Crystal, Space group, Case, Theory, Remark, Result
gas-phase dissociation ScCl2(NHMe)⁻ → ScCl2⁻ + NHMe, -, -, ωB97M-V//ωB97X-D3(BJ), not checked against measurements, dissociation energy D_0 3.57 eV
CuAu-ordered Ga0.5Al0.5As, "P-4m2, tetragonal", "Si substitutional on As, ordered compound, μi set to the pure elements", DFT-HSE06, not checked against measurements, formation energy for EF in the middle of the band gap 1.58 eV; ground-state defect charge for EF − EV = Eg/2 -1 e; formation energy at the VBM for charge state 0 2.31 eV; formation energy at the VBM for charge state -1 2.50 eV
gas-phase reaction SnMe3(OMe) → SnMe2(OMe) + Me, -, -, r2SCAN-D4//PBE0-D3(BJ), -, bond dissociation energy at 298 K (as an enthalpy) 257.3 kJ mol⁻¹
α-cristobalite SiO2 (101) with a trimethylsiloxy grafting density of 2.4 nm⁻² and a surface OH density of 2.4 nm⁻², -, "surface C atom (bonded to 3 H, and to Si of the adsorbate; 0.8 Å below the adsorbate-free surface's top heavy atom) beside reacted SiF4 (split into CH3F3Si (with CH3 from the slab, with no bond to the surface) and F (on Si)), at a coverage of 0.61/nm²", r2SCAN+rVV10, one of several forms of this termination; other products may be lower, r(C-H) 1.09 Å; distance from surface C to the bonded Si atom of the adsorbate 1.82 Å